Task: estimate the HSE result for Ba4SrCaN2Bi2 in Cmmm.
Answer: theoretical band gap E_g 0.23 eV

Q: What does optPBE-vdW give for Se substituting for Sb in GaAlSb2 in C222 (1 in 16) (remark: doubtful: it includes the strain energy of another functional's geometry)?
A: The energy of substitution is -0.58 eV.

Q: What does r²SCAN+rVV10 give for a neutral N interstitial (N_i) in Cr2Sr3O8 in R-3m (simulation box of 26 atoms)?
A: The near-Fermi-level density of states (DOS, window half-width ≈ 0.4 eV) is 0.367 states/eV per atom, the spin polarization P close to the Fermi level is 99.99 % and the total spin moment per cell is 1 μ_B.

Task: estimate the GGA-PBEsol result for a neutral Fe-site vacancy (V_Fe) in GaCoFe in I4mm (simulation box of 27 atoms).
Answer: mean radial displacement of the defect's first coordination shell (positive outward) -0.020 Å and largest displacement magnitude among host-lattice atoms 0.249 Å